Computed values

Calculations on an In atom (neighbours O at 2.03, 2.11, 2.17 and 2.23 Å; H at 2.02 Å; nearest metal In at 3.14 Å; 2.02 Å from the defect) at an O vacancy holding one H (charge +1; as H on metal; the missing O was bonded to 3 In; nearest metals In at 2.1 Å, In at 2.1 Å, In at 2.2 Å, Zn at 2.9 Å and Ga at 3.4 Å) in amorphous InGaZnO4 (cooled at 3 K/ps) with DFT-r2SCAN (remark: not checked against measurements; a learned potential made the glass; without the cell's charged background, about 0.2 eV higher per unit of positive charge; with the core hole its sign may differ) yield an initial-state chemical shift of the In 1s binding energy from its mean in the defect-free film of 0.90 eV and an initial-state In 1s core-level shift (CLS) from the same atom's binding energy in the pristine structure of 0.62 eV.